Simulation summary

According to vdW-DF3-opt1, the (001) surface plane of Mg5Pd6Sn (space group P2/m) (19.9 Å thick layer) has a density of states within about 0.2 eV of the Fermi level of 0.416 states/eV per atom. At the BEEF-vdW level, the (11-20) surface plane of TiPd2In (space group P63/mmc) (8.7 Å thick layer) shows a density of states within about 0.2 eV of the Fermi level of 0.810 states/eV per atom. At the PBEsol level, the (110) surface plane of CoB (space group Pnma) (3.9 Å thick layer) shows a density of states within about 0.2 eV of the Fermi level of 0.794 states/eV per atom, a spin polarisation near the Fermi level of -19.62 % and a largest spin moment on one atom of 0.644 μB. At the PBEsol level, the (100) surface plane of SrScHfPt2 (space group I-4m2) (6.8 Å thick layer) shows a density of states within about 0.2 eV of the Fermi level of 0.937 states/eV per atom.